r2SCAN gives a (100)-oriented orthorhombic RbTl2F7 surface in Cmmm (3.4 Å thin film) an ionization potential (IP) of 9.09 eV. LDA predicts that an atomically thin sheet of ZrTiSnS6 (remark: doubtful) has an ionization potential (IP) of 6.55 eV. PBEsol gives a (10-10)-oriented trigonal Ba3Se2Po surface in P-3m1 (16.4 Å thin film) an ionization potential (IP) of 3.90 eV. PBEsol gives a (010)-oriented orthorhombic KCNS surface (13.1 Å thin film) an ionization potential (IP) of 5.96 eV. HSE06 gives the (11-20) surface of In3GaAs4 in P3m1 (10.5 Å film) (remark: doubtful: the run may have ended in a false, metastable or unconverged electronic or spin state) an ionization potential (IP) of 5.35 eV. r2SCAN gives a (100)-oriented slab of Ba2SrS3 (thickness ≈ 11 Å, indexed as {110} in the underlying cubic cell, Pb substituted for the outermost Ba) an ionization potential (IP) of 4.93 eV. HSE06+D3(BJ) predicts that an atomically thin sheet of monoclinic W2Se3Te in Pm (1 layer thick) (remark: doubtful) has an ionization potential (IP) of 5.45 eV. r2SCAN gives a (100)-oriented tetragonal Rb2VCl4Br2 surface in I4/mmm (10.6 Å thin film) an ionization potential (IP) of 6.42 eV.